DFT results

Formula, Space group, System, Functional, Remark, Result
Pt9Sn2Bi, P4/mmm, "neutral C interstitial, 24-atom cell, from the pure elements", HSE06, doubtful: it includes the strain energy of another functional's geometry, E_f 3.19 eV
Ca2MgO3, "P-3m1, trigonal", "(11-20) surface, 4.9 Å thick layer", LDA, -, EA 1.84 eV
InNb6S8, "P3, trigonal", "Se replacing S (site 4 of 4), 12.5% Se-doped", optB88-vdW, -, DOS near E_F (about ±0.4 eV) 0.342 states/eV per atom
CuIn4Mg, "I4/mcm, tetragonal", "neutral Cu on the In site, periodic cell with 24 atoms", mBEEF, -, DOS near E_F (about ±0.4 eV) 0.339 states/eV per atom
Hf5Mo6Ti3, "Pm, monoclinic", -, HISS, -, calculated band gap E_g 0.00 eV
Al3Ga8, "C2/m, monoclinic", "neutral Ga self-interstitial, periodic cell with 44 atoms", TASK, -, DOS near E_F (about ±0.4 eV) 0.337 states/eV per atom
CuGa4Ni2Y, "R-3m, rhombohedral", "(11-20) surface, 10.1 Å thick layer", GGA-PBEsol, -, surface formation energy 1.33 J/m2
CsSrCl3, P4/mbm, "(100) surface, 7.8 Å film", GGA-PBEsol, -, calculated band gap E_g 4.92 eV
Ag2GeHgS3Te, "Cm, monoclinic", "(010) surface, 4.0 Å thick layer", mBEEF, -, EA 4.09 eV
F6HHgLi2, "C2/m, monoclinic", "neutral F-site vacancy (next to 1 Hg and 2 Li), 30-atom host supercell, chemical potentials taken from the elemental phases", LDA, doubtful: it includes the strain energy of another functional's geometry, E_f 1.46 eV
Cu2MoPt3, "P4/mmm, tetragonal", "(110) surface, 11.7 Å thick layer", HSE06, -, work function 4.97 eV
O2Sb2Sr2Te3, "C2/m, monoclinic", -, HSE06, -, calculated density 5.590 g/cm³; average distance from each atom to its closest neighbor 2.453 Å; a 14.22 Å; lattice parameter b 4.224 Å; lattice constant c 9.727 Å; lattice parameter β (conventional cell) 122.0 °